AuRbSe₂ in No. 127
functional: r2SCAN+rVV10
distance to the next valence band: 0.24 eV

PaMg₂K₃S₆ in No. 12
functional: r²SCAN
distance to the next valence band: 0.09 eV

Tl₂CsPBr₆ in No. 160
functional: r2SCAN+rVV10
distance to the next valence band: 0.63 eV

C₁₅H₂₂O₃ in No. 1
functional: r2SCAN+rVV10
distance to the next valence band: 0.20 eV

AuTeBr₈ in No. 2
functional: r2SCAN+rVV10
distance to the next valence band: 0.01 eV

C₁₅H₂₀ClNO₃ in No. 2
functional: r2SCAN+rVV10
distance to the next valence band: 0.00 eV

Zn₂CuBa₂P₃ in No. 194
functional: r²SCAN
distance to the next valence band: 0.00 eV

Ga₂Cs₄S₅ in No. 2
functional: r2SCAN+rVV10
distance to the next valence band: 0.00 eV

C₃₆H₂₀N₁₀O₁₀Pb₂ in No. 2
functional: r2SCAN+rVV10
distance to the next valence band: 0.07 eV

C3H3N3S3 in P-1
functional: r2SCAN+rVV10
distance to the next valence band: 0.11 eV

Ba3Sn2P4 in P21/c
functional: r2SCAN+rVV10
distance to the next valence band: 0.00 eV

PdSBr2 in P-1
functional: r2SCAN+rVV10
distance to the next valence band: 0.01 eV

pyrochlore Pt₂Y₂O₇
functional: r²SCAN
distance to the next valence band: 0.00 eV

KBrF in No. 139
functional: r2SCAN+rVV10
distance to the next valence band: 0.78 eV

W3MoTe4Se4 in P3m1
functional: r2SCAN+rVV10
distance to the next valence band: 0.15 eV

Bi₂SrBa₃S in No. 71
functional: r2SCAN+rVV10
distance to the next valence band: 0.00 eV